Computed values

SiH(NMe2)3 adsorbed on Ge(100)-(2×1), with one OH and one H on each dimer, and every OH on the same side of the row, 0.78 intact molecules per nm²
functional: r2SCAN+rVV10
remark: at best metastable, as a reacted form is lower in r2SCAN+rVV10
minimum H-bond length, surface O-H···N (H···acceptor distance): 1.74 angstrom
largest Si-N bond length change upon adsorption: 0.032 angstrom
largest C-N bond length change upon adsorption: 0.014 angstrom